First-principles data

YScO3 [Ibca] | PBE0 | calculated direct band gap: 6.38 eV | calculated SOC-corrected band gap: 6.37 eV | mass per unit volume: 4.53 g/cc | formation energy with respect to competing phases: 38 meV/atom [observed: YScO3 (amorphous): band gap = 6.0 eV (film); YScO3 (perovskite, Pnma): density = 4.931 g/cm³ (from unit-cell volume)]
Tl2MgSnTe4 [I-42m] | HSE06 | calculated direct band gap: 0.98 eV
LiZnAsO4·H2O [Pna21, orthorhombic] | r2SCANh | calculated direct band gap: 5.14 eV | mass per unit volume: 3.31 g/cc | formation energy with respect to competing phases: 15 meV/atom
Be5Te3Se2 [C2] | HSE06 | calculated direct band gap: 3.28 eV
Zn3Ba2F10 [C2/m, monoclinic] | HSE06 | calculated direct band gap: 7.14 eV
SnZnSb2 [I-42d, tetragonal] | r2SCAN+rVV10 | calculated direct band gap: 0.25 eV [observed: band gap = 0.4 eV (chalcopyrite)]
Li3SbSe4 [Pmn21, orthorhombic] | r2SCANh | calculated direct band gap: 2.65 eV | calculated SOC-corrected band gap: 2.40 eV | mass per unit volume: 3.75 g/cc | formation energy with respect to competing phases: -15 meV/atom
Al3AgAs2Te2 [Fmm2, orthorhombic] | HSE06 | calculated direct band gap: 1.79 eV